According to r2SCAN+U shifted to the HSE06 gap, AmU2O6 (P2, no. 3) has a 589 nm index of refraction with vibration direction approximately normal to (100) of 1.87, a real part of the refractive index for E ∥ b at 589 nm of 2.27 and a RI at 589 nm (5° from the c axis) of 2.39.
At the hybrid DFT (HSE06) level, Th2NaRb3S6 (C2/m, no. 12) shows a calculated min. direct gap of 3.88 eV, a calculated band gap in the presence of spin-orbit coupling of 3.85 eV and a calculated direct band gap with SOC of 3.85 eV.
According to DFT (r2SCAN), Ir2KGeP (I4mm, no. 107) has an E_form of -0.61 eV/atom.
At the DFT (r2SCAN) level, TiZr2Sc3N6 (C2/m, no. 12) (remark: metallic, and in good metals electrons carry most of the heat) shows a ratio of bulk modulus to shear modulus of 1.35, a longitudinal acoustic velocity of 9.28 km/s, a S-wave velocity VS of 5.66 km/s, a mean acoustic wave velocity of 6.25 km/s, a Debye temperature of 830 K and a κph,min of 2.3 W m⁻¹ K⁻¹.